Calculated properties

Y2ScN3 in P-3m1; DFT-PBEsol; formation energy per atom: -1.87 eV atom⁻¹
rhombohedral NiCu<sub>3</sub>Al<sub>3</sub> in R3m, no. 160; DFT (LDA) (remark: doubtful: it includes the strain energy of another functional's geometry); formation energy per atom: -0.19 eV atom⁻¹
orthorhombic Sr<sub>2</sub>TaNO<sub>3</sub> in Cmcm, no. 63; DFT (LDA) (remark: doubtful: it includes the strain energy of another functional's geometry); formation energy per atom: -3.07 eV atom⁻¹
orthorhombic La<sub>2</sub>Pd<sub>2</sub>ZnSn in Pmc2<sub>1</sub>, no. 26; r²SCAN+SOC (remark: doubtful: it includes the strain energy of another functional's geometry); formation energy per atom: -0.84 eV atom⁻¹
orthorhombic BaSr<sub>3</sub>Sn<sub>2</sub>O<sub>8</sub> in Amm2, no. 38; DFT-r2SCAN; formation energy per atom: -2.66 eV atom⁻¹
triclinic RbMnO<sub>2</sub> in P-1, no. 2; DFT-r2SCAN (remark: not the ground state); formation energy per atom: -1.96 eV atom⁻¹
monoclinic Cd<sub>3</sub>Zn<sub>3</sub>S<sub>4</sub>Se<sub>2</sub> in Cm, no. 8; DFT-r2SCAN; formation energy per atom: -0.86 eV atom⁻¹
MoIr in Pmma; LAK (remark: doubtful: it includes the strain energy of another functional's geometry); formation energy per atom: -0.33 eV atom⁻¹
tetragonal Pt<sub>2</sub>AuCu<sub>5</sub> in I4/mmm, no. 139; DFT-PBEsol; formation energy per atom: -0.10 eV atom⁻¹
YAl3O6 in C2/c; DFT-PBEsol; formation energy per atom: -3.21 eV atom⁻¹
cubic Pd<sub>6</sub>BBi<sub>2</sub> in Fm-3m, no. 225; vdW-DF (remark: doubtful: it includes the strain energy of another functional's geometry); formation energy per atom: -0.14 eV atom⁻¹
trigonal LiYCu<sub>2</sub>P<sub>2</sub> in P-3m1, no. 164; r²SCAN+rVV10; formation energy per atom: -0.92 eV atom⁻¹
monoclinic Sc<sub>2</sub>CoSi<sub>2</sub> in C2/m, no. 12; MS-B86bl (remark: doubtful: it includes the strain energy of another functional's geometry); formation energy per atom: -0.79 eV atom⁻¹
ZrTaCoNi3 in R3m; RPA@PBEsol (remark: doubtful: it includes the strain energy of another functional's geometry); formation energy per atom: -0.26 eV atom⁻¹
monoclinic Cd<sub>3</sub>ZnTe<sub>2</sub>Se<sub>2</sub> in C2, no. 5; PET-OMat-S (machine-learned potential); formation energy per atom: -0.54 eV atom⁻¹
rhombohedral HfPtGa<sub>6</sub> in R-3m, no. 166; DFT-PBEsol; formation energy per atom: -0.34 eV atom⁻¹